rev-vdW-DF2//r2SCAN+rVV10 predicts that the reaction Hf(CH3COO)3* + Cl* + CH3COOH(g) → Hf(CH3COO)4* + HCl(g) at a top Hf atom (originally bonded to 4 O and 3 Cl) on HfO₂(-111) (monoclinic, chlorinated surface, 9.2 Cl/nm²) (1.31 nm² cell) (remark: not checked against measurements; includes the strain of a crowded layer; may include a rearrangement of the surface) has a reaction energy of the ligand's uptake of -0.23 eV. rev-vdW-DF2 gives gaseous AlC8H20NO in the saturated vapor over solid Al2(C6H14NO)2(Me)4 (C6H14NO has SMILES CC(C)N([O-])C(C)C) (molecular crystal, space group P-1, 1 formula unit per primitive cell) (remark: this method missed its lab check on differences between like compounds; melting and decomposition are ignored; this method overstates metal-organics' vapor pressures, on average over tenfold; a very soft mode may overstate the entropy and pressure; this functional's sublimation energies depend on the pseudopotentials) a mole fraction (at the temperature where the vapor pressure is 1 Torr) of 0.011. harmonic transition-state theory on RPBE//rev-vdW-DF2 gives the cleavage of CH₃CH₂OH* into CH₃CH₂O* and H* on the (111) face of rhodium predosed with 2.5 Me-amd per square nanometre (1.57 nm² cell, Me-amd: N,N'-dimethylacetamidinate) (remark: any barrier to entering the layer is left out) a log10 of the reaction probability per collision from the gas (300 °C, if the layer doesn't block it) of -14.8. rev-vdW-DF2 gives AlI₃ on Al-terminated Al₃Ta(110) with 5.7 I atoms per nm² preadsorbed (1.4 nm² cell) (remark: the layer rearranges into a higher form than its reference, and a lower one may exist; an adsorbed state may be short-lived) a shortest bond from adsorbate Al to surface Ta of 2.97 Å, a shortest bond from adsorbate Al to surface Al of 3.01 Å, a shortest bond from adsorbate I to surface Al of 2.70 Å and a longest Al-I bond length within the adsorbate of 2.76 Å. r²SCAN predicts that La on Zr's site next to interstitial H in ZrSiO4 (I41/amd) (charge 0, C1 symmetry, local vibrational mode: the 4th highest of 4, a bend or wag of H across its bond to O, in a phonon gap) (remark: its lab check passed, but had no case like this) has an isotope shift of the harmonic wavenumber (¹⁸O in place of ¹⁶O at an O 0.99 Å from the defect's H) of -5.9 cm-1. r²SCAN gives nickel monoaluminide (No. 221) (in tension along [210], other stresses relaxed) (remark: this method missed its lab check; in r2SCAN an instability sets in before the peak) an ideal tensile strength (first peak of the true stress) of 26.2 GPa and a ratio of the ideal strength to the Young's modulus of 0.155. rev-vdW-DF2 predicts that an antiparallel bilayer of PtS2 sliding from AbC AcB to AbC BaC stacking (at -4% biaxial strain, sites lettered from the bottom, anions in capitals) (remark: not checked against measurements; this method probably binds layers somewhat too strongly) has an interlayer binding energy of 19.79 meV/Å², a sliding barrier of 18.87 meV per unit cell and a sliding barrier per area of 1.880 meV/Å². rev-vdW-DF2//r2SCAN+rVV10 predicts that HfCp(NMe2)3 adsorbed on α-cristobalite SiO2(101) with 4.9 F per nm² (coverage 0.61 per nm², intact) (remark: not checked against measurements) has an adsorption energy (negative if bound) of -0.52 eV. LAK on r2SCAN geometries gives an O atom (bonded to 2 Ga and 1 Zn; 3.22 Å from the defect) at an O vacancy holding one H (charge +1; as H on metal; the missing O was bonded to 1 Ga and 2 Zn; nearest metals Zn at 2.0 Å, Ga at 2.1 Å, Zn at 2.3 Å, Ga at 2.9 Å and Ga at 3.2 Å) in amorphous GaZnO_x (Ga/Zn = 1/1) (remark: such values missed their lab check; a learned potential made the glass) a quadrupole coupling C_Q of ¹⁷O of -5.32 MHz. HSE gives interstitial H in amorphous In-Sn oxide (In:Sn = 5:1) (155-atom sample no. 2, Fermi level at the conduction band minimum, against ½H2) (remark: a learned potential made the glass; the activation energy is too high, to judge by measurements on In-Ga-Zn oxides) a lowest formation energy plus long-range migration barrier (charge +1) of -0.42 eV. harmonic transition-state theory on r2SCAN+rVV10//rev-vdW-DF2 predicts that the reaction NH3* + F* → NH2* + HF* on Ir(100) (remark: the same calculation in rev-vdW-DF2 missed its lab check on barriers) has a log10 of the backward rate constant in s⁻¹ (300 °C, per site at unit coverages) of 5.1. HSE06 ΔSCF gives a Si atom (bonded to 4 N at 1.73 to 1.80 Å; 1.7 Å from the defect's centre; 3.8 Å into the amorphous Si3N4 from the interface) at an N dangling bond (backed by two Si) (charge 0; spin moment 1 μB; 4.4 Å into the amorphous Si3N4 from the interface) in a stack of SiO2 on Si3N4 (remark: atoms' shifts narrowly missed their lab check; one small model of the interface; the mean of any spin-split line; the frozen core made Si's shifts 12% too large in test molecules) a core-level Si 2p binding-energy shift (relative to the same atom without the defect) of -0.21 eV.